First-principles data

Crystal	Symmetry	Case	Theory	Result	expt.
tetragonal SiTe4	P-4, No. 81	-	r²SCAN+rVV10	calculated density 5.26 g cm⁻³; E_compound − E_competing phases 100 meV atom⁻¹; cohesive energy Ec 2.92 eV per atom	-
YVO4	I41/amd	-	r²SCAN+rVV10	calculated density 4.28 g cm⁻³; E_compound − E_competing phases -194 meV atom⁻¹; cohesive energy Ec 6.78 eV per atom	density 4.22 g/cm³ (298 K)
orthorhombic HgCaSiS4	Ama2, No. 40	-	r²SCAN+rVV10	calculated density 4.23 g cm⁻³; cohesive energy Ec 3.97 eV per atom	-
monoclinic Zr2Sc2YN5	C2/m, No. 12	-	DFT (r2SCAN)	calculated density 5.84 g cm⁻³; E_compound − E_competing phases 24 meV atom⁻¹; Fermi-level density of states 0.21 per eV per atom	-
Li2Zn2InGa5As8	Pmm2	-	DFT-PBEsol	calculated density 5.22 g cm⁻³; E_compound − E_competing phases 21 meV atom⁻¹	-
monoclinic CrLi2O3	C2/m, No. 12	-	r²SCAN+U	calculated density 3.77 g cm⁻³; E_compound − E_competing phases 19 meV atom⁻¹	-
rhombohedral BaMn2As2O8	R-3, No. 148	-	r²SCAN+U	calculated density 4.94 g cm⁻³	-
tetragonal Be2BaP2	I4/mmm, No. 139	-	DFT (r2SCAN)	calculated density 3.98 g cm⁻³; cohesive energy Ec 4.14 eV per atom	-
tetragonal SnPbCaTe3	I4mm, No. 107	-	r²SCAN+rVV10	calculated density 6.31 g cm⁻³; E_compound − E_competing phases 15 meV atom⁻¹; cohesive energy Ec 3.60 eV per atom	-
monoclinic Sn3O4	P21/c, No. 14	-	r²SCAN+rVV10	calculated density 6.18 g cm⁻³; E_compound − E_competing phases 25 meV atom⁻¹; cohesive energy Ec 4.76 eV per atom	-
trigonal Bi6PoTe2	P-3m1, No. 164	-	r²SCAN+D4	calculated density 9.08 g cm⁻³; E_compound − E_competing phases 82 meV atom⁻¹	-
rhombohedral NiMgF6	R-3, No. 148	-	DFT (r2SCAN)	calculated density 3.73 g cm⁻³; E_compound − E_competing phases -83 meV atom⁻¹; cohesive energy Ec 3.96 eV per atom	-
VO(AsO4)	P4/n	-	r²SCAN+U	calculated density 3.97 g cm⁻³; E_compound − E_competing phases 11 meV atom⁻¹	-
Cs5NiO2(O2)2	P-1	-	r²SCAN+U	calculated density 4.55 g cm⁻³; E_compound − E_competing phases 17 meV atom⁻¹	-
GeO2	I4/m	no spin	r²SCAN+U	calculated density 5.10 g cm⁻³	GeO2 (amorphous): density 3.667 g/cm³
monoclinic RuP4	P21/c, No. 14	-	DFT (r2SCAN)	calculated density 4.75 g cm⁻³; E_compound − E_competing phases 7 meV atom⁻¹; cohesive energy Ec 4.49 eV per atom	RuP4 (r (CdP4 type), P21/c): density 4.86 g/cm³ (298 K, X-ray density)
LN-type SnZnO3	-	-	DFT (r2SCAN)	calculated density 6.84 g cm⁻³; E_compound − E_competing phases 32 meV atom⁻¹; cohesive energy Ec 4.36 eV per atom	-
tetragonal Pd3SeS2	P42/mmc, No. 131	-	r²SCAN+rVV10	calculated density 6.55 g cm⁻³; E_compound − E_competing phases 45 meV atom⁻¹; cohesive energy Ec 4.09 eV per atom; Fermi-level density of states 0.13 per eV per atom	-
YAsO3	C2/c	-	r²SCAN+rVV10	calculated density 5.12 g cm⁻³; E_compound − E_competing phases 16 meV atom⁻¹; cohesive energy Ec 5.89 eV per atom	-
triclinic Ca3SiO4Br2	P-1, No. 2	-	r²SCAN+rVV10	calculated density 3.48 g cm⁻³; cohesive energy Ec 5.63 eV per atom	-
B20 OsSi	-	-	DFT (r2SCAN)	calculated density 13.46 g cm⁻³; E_compound − E_competing phases -2 meV atom⁻¹; cohesive energy Ec 6.77 eV per atom	density 13.71 g/cm³ (FeSi type)
K3TeSeSCl	Pm	-	r²SCAN+rVV10	calculated density 2.93 g cm⁻³; E_compound − E_competing phases 50 meV atom⁻¹; cohesive energy Ec 3.07 eV per atom	-
γ-AlO2H	Cmc21, No. 36	-	DFT (r2SCAN)	calculated density 3.11 g cm⁻³; E_compound − E_competing phases 6 meV atom⁻¹; cohesive energy Ec 5.39 eV per atom	AlO2H (diaspore, Pnma): density 3.44 g/cm³ (printed as specific gravity)
tetragonal VCuLi2S4	P-42m, No. 111	-	DFT (r2SCAN)	calculated density 2.26 g cm⁻³; E_compound − E_competing phases -4 meV atom⁻¹; cohesive energy Ec 4.03 eV per atom	-